First-principles data

formula	symmetry	system	method	result
HfO2: polar orthorhombic HfO2 with 1 C and 1 Zr added, and 1 Hf and 2 O removed, in charge state +2, structure a0fa73	-	-	our DFT code (PBEsol)	energy relative to the starting structure 0.39 eV
triclinic LiSi11BO24	P1, triclinic	-	r²SCAN	clamped-ion permittivity ε_∞ computed with the r2SCAN functional 1.77
cubic NdNi4Tl intermetallic	F-43m, cubic	-	r²SCAN	V/N 15.1 Å³/atom
tetragonal lanthanum palladium silicide LaPdSi	I41md, tetragonal	-	PBEsol	volumetric mass density 6.98 g/cc; DOS at the Fermi level 0.61 per eV per atom
monoclinic K3SbO4	P2/c, monoclinic	-	r2SCAN+rVV10	volumetric mass density 3.96 g/cc; energy relative to competing phases 25 meV atom⁻¹; E_coh per atom 3.88 eV/atom
rhombohedral ThNH	R-3m, rhombohedral	-	HSE06	calculated direct band gap 2.80 eV
rhombohedral Ra2TeSe	R-3m, rhombohedral	-	r2SCAN+rVV10	calculated band gap E_g 2.21 eV
orthorhombic potassium actinium rhodium arsenide KAcRh4As4	Cmmm, orthorhombic	-	r2SCAN+rVV10	magnetic moment per atom 0.00 μB per atom
Ag on Pd(100) (strain +2%, substrate temperature 252 K, deposition rate 0.01 ML/s)	-	-	VASP (PBE)	step-descent barrier 0.491 eV; log₁₀ of the island number density in cm⁻² 12.85; proportion of seed left uncovered after 1 monolayers 18.3 %; fraction of atoms exchanged into the seed layer 0.0 %
tetragonal magnesium gallium aluminum telluride MgGaAlTe4	I-4, tetragonal	-	r2SCAN+rVV10	volumetric mass density 4.68 g/cc; energy relative to competing phases 0 meV atom⁻¹; E_coh per atom 3.29 eV/atom
Si: the Si(001) surface with 3 O added, structure 8141e1	-	-	our DFT code (PBEsol)	energy relative to the starting structure -0.73 eV
TmCuSi	P63/mmc	(10-12) surface	RPBE	adsorption energy of atomic nitrogen at the GGA-RPBE level -1.05 eV